First-principles data

r²SCAN+U gives rhombohedral Mn2Fe3V(PO4)6 [R3] a formation energy from the elements of -2.3 eV per atom.
r²SCAN predicts that tetragonal ZrPd6Pt2 [P4_2/mnm] has a formation energy from the elements of -0.5 eV per atom.
r²SCAN gives trigonal Na3Cr2H9 [P-3m1] a formation energy from the elements of -0.2 eV per atom.
r²SCAN gives PtAgBi [F-43m] a formation energy from the elements of -0.1 eV per atom.
r²SCAN gives monoclinic PdPtB [P2/m] a formation energy from the elements of -0.3 eV per atom.
r²SCAN predicts that orthorhombic Ni6AlB3 [Cmc2_1] has a formation energy from the elements of -0.3 eV per atom.
r²SCAN predicts that YMg2Sn2 [Cmcm] has a formation energy from the elements of -0.4 eV per atom.
r²SCAN predicts that cubic PrRh3C [Pm-3m] has a formation energy from the elements of -0.4 eV per atom.
r²SCAN+rVV10 gives tetragonal Au2InGaTe4 [I-4] a formation energy from the elements of -0.2 eV per atom.
r²SCAN predicts that Pd8Cu2Au3 [P2/m] has a formation energy from the elements of 0.0 eV per atom.
r²SCAN predicts that orthorhombic NbMoPt4 [Pmmm] has a formation energy from the elements of -0.6 eV per atom.
r²SCAN+U+rVV10 predicts that orthorhombic TiICl2 [Amm2] has a formation energy from the elements of -1.5 eV per atom.